Simulation summary

## TiCu6Al (Pmm2, #25), Ga replacing Al, substitution level 1/4
PBEsol results
DOS within ~0.4 eV of EF: 0.472 states/eV per atom

## Sr2FePbO6 (P21/c), neutral H interstitial, 40-atom cell
HSE06 results
remark: not the ground state
DOS within ~0.4 eV of EF: 0.061 states/eV per atom
spin polarisation of the electronic states near the Fermi level: 99.99 %
cell spin magnetic moment: 17 μ_B
maximum local spin moment: 3.947 μ_B

## Li2ScMnSe4 (P2/m, #10), S replacing Se (next to 3 Li, 2 Mn and 1 Sc), substitution level 1/16
HSE06 results
DOS within ~0.4 eV of EF: 0.161 states/eV per atom
spin polarisation of the electronic states near the Fermi level: 96.27 %
cell spin magnetic moment: 16 μ_B
maximum local spin moment: 4.216 μ_B

## Te (Pm-3m, #221), I on a lattice site, substitution level 1/64
LDA results
DOS within ~0.4 eV of EF: 0.587 states/eV per atom

## SnTe2 (P-3m1, #164)
MS0 results
remark: doubtful
DOS within ~0.4 eV of EF: 0.604 states/eV per atom

## Hf4ZnGaN2 (P-6m2, #187), neutral Zn monovacancy, 32-atom host supercell
r²SCAN results
DOS within ~0.4 eV of EF: 0.372 states/eV per atom

## L10 CoPt (P4/mmm, #123), Ir replacing Pt, 6.25% Ir-doped
HISS results
remark: doubtful: it relaxed to a cell whose proportions differ from the given one's by over 8%
DOS within ~0.4 eV of EF: 0.259 states/eV per atom
spin polarisation of the electronic states near the Fermi level: -30.06 %
cell spin magnetic moment: 44 μ_B
maximum local spin moment: 2.605 μ_B

## CrRh2Se4 (P-1, #2)
MS-B86bl results
DOS within ~0.4 eV of EF: 0.353 states/eV per atom
maximum local spin moment: 3.324 μ_B